First-principles data

| Compound | Space group | System | experimental value | Method | Remark | Result |
|---|---|---|---|---|---|---|
| Cs4SnS4 | P-43m, cubic | - | - | PET-OMAD-S (machine-learned potential) | - | V/N 36.8 Å³ per atom |
| Mn9Ag2IrN3 | P-3m1, trigonal | - | - | LDA | doubtful: it includes the strain energy of another functional's geometry | formation energy from the elements -0.11 eV atom⁻¹ |
| MnGaGe | P4/nmm | - | a = 3.963, c = 5.895 Å (Cu2Sb type) | PBE | - | a 3.944 Å; c 5.875 Å |
| BaCd2Sb2 | P-3m1, trigonal | (10-11) surface, t_film = 11.0 Å | - | PBEsol | - | calculated bandgap energy 0.45 eV |
| Cd3Br2Cl4 | P-1 | - | - | PBEsol+D3(BJ) | doubtful: it includes the strain energy of another functional's geometry | enthalpy of mixing ΔH_mix from the R-3m end members CdCl2 and CdBr2 2.318 meV/atom |
| HgP4 | P21/c | (010) surface, 15.6 Å film | - | PBEsol | - | surface energy γ 0.65 J m⁻² |
| Hf2TaNbC4 | P4/mmm, tetragonal | - | - | PBE | - | bulk modulus 277 GPa |
| tetragonal bismuth(III) oxyiodide | P4/nmm, tetragonal | point defect Ge_Bi, 1 out of 8 | - | LDA | - | net spin magnetisation per cell 1 μ_B; max. atomic spin moment ms 0.379 μ_B |
| ZnCd4Se5 | Cm | - | - | PBE | - | V/N 28.5 Å³ per atom |
| BiSbSeTe2 | - | 2D sheet | - | PBE | - | a 4.281 Å; unit-cell parameter b 7.436 Å; distance between the outermost atomic planes 7.227 Å |
| A15 trivanadium silicide | Pm-3n, cubic | point defect Mo_V, 1 out of 24 | - | optB88-vdW | - | density of states N(E) averaged over approximately EF ± 0.4 eV 1.239 states/eV per atom |
| PdNiGeSi | Pmn2_1, orthorhombic | (010) surface, t_film = 16.6 Å | - | PBE+rVV10L | - | density of states N(E) averaged over approximately EF ± 0.2 eV 0.392 states/eV per atom |
| niobium digermanide | I4/mmm, tetragonal | (001) surface, t_film = 4.2 Å | - | PBEsol | - | surface energy γ 1.46 J m⁻² |
| CoNi2Si6 | Immm, orthorhombic | - | - | PBEsol | - | density of states N(E) averaged over approximately EF ± 0.4 eV 0.173 states/eV per atom |
| ZrTiN2 | P3m1, trigonal | point defect V_N^×, simulation box of 36 atoms | - | r2SCAN | - | avg. 1NN radial relaxation around the defect (+ outward, − inward) 0.047 Å; maximum host-atom displacement 0.154 Å |
| ZnTe | F-43m | - | band gap 2.2 eV (approximate) | HSE06@PBE | - | calculated bandgap energy 1.95 eV |
| 2H-tantalum disulphide | - | 2D sheet, layer count 1 | - | LDA | - | density of states N(E) averaged over approximately EF ± 0.2 eV 0.728 states/eV per atom |
| 2H-copper indium oxide | - | (11-20) surface, t_film = 6.7 Å | - | PBE | - | surface energy γ 0.77 J m⁻² |
| MgZnO2 | P3m1, trigonal | point defect Li_i^×, +1.5% biaxial (0001) strain, 36-atom supercell, elemental reference states | - | LDA | - | E_f 0.38 eV |
| WMoO4 | Cmmm | (100) surface, 13.9 Å film | - | PW91 | - | electron work function 5.42 eV |
| TaSnSe4 | P-3m1, trigonal | point defect Sn_i^×, simulation box of 24 atoms | - | r2SCAN+D3(BJ) | - | density of states N(E) averaged over approximately EF ± 0.4 eV 0.272 states/eV per atom |
| L12 PtNi3 | Pm-3m, cubic | (111) surface, t_film = 4.2 Å | - | LDA | - | electron work function 5.58 eV |
| SiC3 | P-4m2 | - | - | PBEsol | - | theoretical density 3.349 g/cm³; mean nearest-neighbour distance 1.685 Å; mean interatomic distance between silicon and its 4 nearest neighbouring atoms 1.831 Å; mean interatomic distance between carbon and its 4 nearest neighbouring atoms 1.702 Å |
| TaReSi4 | C2/m, monoclinic | - | - | PBE | - | lowest zone-center optical phonon frequency (negative if imaginary) 127.3 cm-1 |